{"formula": "CH* → C* + H* on C-precovered Rh(211) (5.6 C atoms/nm²)", "case": "1.07 nm² cell", "xc": "harmonic transition-state theory on RPBE//rev-vdW-DF2", "remark": "the layer rearranges into a lower form than its reference; the layer has a lower arrangement that the search missed; the surface itself rearranges; counts from the reactant's rearranged layer", "log10 kf(200 °C) in s⁻¹": 1.6, "log10 kf(300 °C) in s⁻¹": 3.6, "log10 kf(400 °C) in s⁻¹": 5.1, "base-10 logarithm of the per-site reverse rate constant in s⁻¹ at 300 °C and unit coverages": 7.5}
{"formula": "IrF6* → IrF5* + F* on Ir(211) precovered with 7.3 O/nm²", "case": "1.09 nm² cell", "xc": "harmonic transition-state theory on rev-vdW-DF2", "remark": "this method missed its lab check on clean surfaces' barriers; the layer rearranges into a higher form than its reference, and a lower one may exist; may be too fast, as any rise to the separated fragments isn't counted", "log10 kf(200 °C) in s⁻¹": 3.0, "log10 kf(300 °C) in s⁻¹": 4.7, "log10 kf(400 °C) in s⁻¹": 5.9}
{"formula": "(CH3)2NNH2* → CH3N(CH2)NH2* + H* on Cp-precovered Mo(110) (2.3 Cp/nm²)", "case": "1.75 nm² cell", "xc": "harmonic transition-state theory on RPBE//rev-vdW-DF2", "remark": "may be too fast, as any rise to the separated fragments isn't counted; the reactant is unbound in this method, so this means little", "log10 kf(200 °C) in s⁻¹": 6.5, "log10 kf(300 °C) in s⁻¹": 7.5, "log10 kf(400 °C) in s⁻¹": 8.3}
{"formula": "reaction Ru(dmbd)(CO)3* → Ru(CH3C(CH2)C(CH2)CH2)(CO)3* + H* on Ru(10-15) precovered with 5.9 O per nm²", "case": "1.69 nm² cell, dmbd: 2,3-dimethylbutadiene", "xc": "harmonic transition-state theory on optB88-vdW//rev-vdW-DF2", "remark": "the same calculation in rev-vdW-DF2 missed its lab check on clean surfaces' barriers; the barrier may be too high, as the path starts above the reactants' lowest state; the layer rearranges into a higher form than its reference, and a lower one may exist; the search may have missed a lower arrangement of the layer; may be too fast, as any rise to the separated fragments isn't counted", "log10 kf(200 °C) in s⁻¹": 0.4, "log10 kf(300 °C) in s⁻¹": 2.5, "log10 kf(400 °C) in s⁻¹": 4.0, "log₁₀ of the reaction probability per gas-surface collision at 300 °C, without blocking by the layer": 0.0}